DFT results

C6H6N4O2 (P-1, triclinic) (under biaxial strain of +1% in the (100) plane) was studied in r²SCAN+D3(BJ), where its E(ε) − E(0) equals 0.251 meV per atom and its mean biaxial stress (tension positive) equals 0.281 GPa.

Al2 In1 Sb3 (Imm2, orthorhombic) (+2.25% shear deformation between [010] and [100]) was studied in MACE-MPA-0 (machine-learned potential), where its E(ε) − E(0) equals 0.688 meV per atom and its τ_shear equals 0.308 GPa.

Within rigid-ion Morse (force field), ordered Ge0.5Sn0.25Si0.25O2 (Pmmm, orthorhombic) (-2% uniaxial strain parallel to [001]) is found to have an E(ε) − E(0) of 6.197 meV per atom and a tension-positive uniaxial stress of -10.42 GPa.

A15 V3Si (Pm-3n) (-0.75% uniaxial strain along [111]) was studied in PET-OMAD-S (machine-learned potential), where its E(ε) − E(0) equals 0.459 meV per atom and its tension-positive uniaxial stress equals -1.576 GPa.